{"formula": "AsSbS3", "sg": "C2/m", "xc": "r2SCAN+D3(BJ)", "electron band mass [m0]": 0.31}